Crystal & Case & Theory & Remark & Isotropic hf interaction constant a of ⁶⁹Ga [MHz] & Axial hyperfine coupling constant b of ⁶⁹Ga (with A∥ = a + 2b) [MHz] \\
\hline
gallium nitride GaN & pair made of Li on the Ga site and Al on the Ga site, charge -1, spin 1/2, about C1 symmetry, nucleus: Ga with 4 N at 1.93 to 1.96 Å, 1.94 Å from the atom with the most spin, the lower in isotropic coupling's size of 2 such & r2SCAN on HSE06 geometries & the isotropic part lacks core polarization; in a test radical the isotropic part was over 25% off the all-electron value & -91.9 & 0.92 \\